DFT results

According to WC, tetragonal WSi<sub>2</sub> in I4/mmm (uniaxially strained by -3% along [100]) has a theoretical electronic band gap of 0.00 eV. In the lab, WSi2 (hexagonal, P6222) shows a band gap of 0.4 eV (film, resistivity vs temperature). At the SevenNet-0 (machine-learned potential) level, trigonal Ta<sub>2</sub>HfC<sub>3</sub> in P-3m1 shows a modulus of rigidity (Hill average) of 131.2 GPa, an aggregate Young's modulus Y (VRH) of 342.5 GPa, a C11 of 451.5 GPa, a C12 of 190.5 GPa, a C13 of 231.7 GPa and a C33 of 427.1 GPa. At the DFT-PBE level, Nb2CN in R-3m (+0.75% biaxial strain in the (10-10) plane) shows a theoretical electronic band gap of 0.00 eV. According to DFT-PBEsol, monoclinic Ni<sub>4</sub>CoSi<sub>10</sub> in C2/m (biaxially strained by +1% in the (001) plane, cell otherwise fixed) has a mean nearest-neighbour (NN) spacing of 2.322 Å, a min. Ni–1NN distance of 2.326 Å and a maximum first-shell bond length around nickel of 2.365 Å. According to PW91, InSc2N3 in I4/mmm has a formation energy from the elements of -1.43 eV per atom. At the DFT-PBEsol level, rhombohedral TiSi<sub>3</sub>O<sub>8</sub> in R3m (-4.5% axial strain along [1-100] at fixed cross-section) shows a strain-induced change in total energy of -0.575 meV/atom and a σ<sub>uniaxial</sub> (tensile > 0) of -2.198 GPa. According to GFN1-xTB (tight binding), orthorhombic In<sub>6</sub>P<sub>5</sub>As in C222 (remark: without LO-TO splitting) has a maximum zone-center phonon frequency (no LO-TO splitting) of 343 cm-1. According to HSE06+D3(BJ), orthorhombic Zn<sub>5</sub>S<sub>3</sub>SeTe in Imm2 has a theoretical electronic band gap of 2.12 eV.